Simulation summary

(100)-oriented NiO with a clean surface, reaction NiCl2(CO)2* + 2 H* (on O) → Ni vacancy holding 2 H + NiCl2(CO)2(g) at a top Ni atom (originally bonded to 5 O), 1.38 nm² cell | HSE06-D3(BJ)//r²SCAN+rVV10 (remark: not checked against measurements; a state may be metastable; another spin state is close in energy; electrons also move or pair) | energy required for desorption of the etch product 1.57 eV
SnF₄(001), reaction Sn(N2H4)2* + 4 F* → Sn vacancy + SnF4(N2H4)2(g) at a top Sn atom (originally bonded to 6 F), 1.65 nm² cell | HSE06-D3(BJ)//r²SCAN+rVV10 (remark: not checked against measurements) | energy required for desorption of the etch product 4.25 eV
CuCl(110), reaction Cu(acac)* → Cu vacancy + Cu(acac)(g) at a top Cu atom (originally bonded to 3 Cl), 1.60 nm² cell | ωB97M-V//r²SCAN+rVV10 (remark: not checked against measurements; the whole slab distorted, so it may not be the real surface) | energy required for desorption of the etch product 2.26 eV
bare CoO(100), reaction CoCl2(CO)2* + 2 H* (on O) → Co vacancy holding 2 H + CoCl2(CO)2(g) at a top Co atom (originally bonded to 5 O), 1.42 nm² cell | rev-vdW-DF2//r²SCAN+rVV10 (remark: not checked against measurements; a state is an ion pair, not a neutral adsorbed molecule; a state may be metastable; a structure isn't fully relaxed; another spin state is close in energy; its electronic state is in doubt) | energy required for desorption of the etch product 3.13 eV
MgCl₂(10-14), reaction Mg(PF3)2* + 2 Cl* → Mg vacancy + MgCl2(PF3)2(g) at a top Mg atom (originally bonded to 5 Cl), 1.56 nm² cell | RPBE//r²SCAN+rVV10 (remark: not checked against measurements; a state may be metastable) | energy required for desorption of the etch product 1.08 eV
F-terminated m-HfO₂(-111) (18.3 F nm⁻²), reaction Hf* + 4 F* → Hf vacancy + HfF4(g) at a top Hf atom (originally bonded to 6 F; already out on the surface, 6.3 Å from its lattice site), in a rebuilt form of the surface, 1.31 nm² cell | rev-vdW-DF2//r²SCAN+rVV10 (remark: not checked against measurements; the surface has many rebuilt forms, and lower ones may exist; the surface is metastable, as it has a lower form) | energy required for desorption of the etch product 2.02 eV
LaCl₃(10-10), reaction La(SCH3)3* → La vacancy + La(SCH3)3(g) at a top La atom (originally bonded to 8 Cl), 1.96 nm² cell | RPBE//r²SCAN+rVV10 (remark: not checked against measurements) | energy required for desorption of the etch product 2.92 eV
MgF₂(110), reaction Mg(C2H5)* + F* → Mg vacancy + MgF(C2H5)(g) at a top Mg atom (originally bonded to 5 F), 1.58 nm² cell | r²SCAN+rVV10 (remark: not checked against measurements) | energy required for desorption of the etch product 4.80 eV